Simulation summary

When Ge substituting for the Ga of a Ga dangling bond with three N back-bonds near the interface of Si3N4 on the polar faces of Al0.25Ga0.75N (in Al0.25Ga0.75N, 0.6 Å from the metal-polar Al0.25Ga0.75N(0001)/Si3N4 interface (no. 1)) is calculated with HISS (remark: one site in one model; a hybrid's energy for a metal is a doubtful reference; not checked against measurements), the passivation reaction energy (negative if exothermic) exchanging atoms with Ge and α-Ga (Fermi level at mid-gap of Al0.25Ga0.75N) is 1.26 eV.
We ran HISS on a Ga dangling bond (backed by three As) with Ge in place of the Ga near the interface of Al2O3 on In0.5Ga0.5As(110) (0.8 Å into the In0.5Ga0.5As from interface 2, the lower (110) face of In0.5Ga0.5As against Al2O3) (remark: one site in one model; a hybrid's energy for a metal is a doubtful reference; not checked against measurements) and found that its passivation reaction energy (negative if exothermic) exchanging atoms with Ge and α-Ga (Fermi level at mid-gap of In0.5Ga0.5As) is 1.26 eV.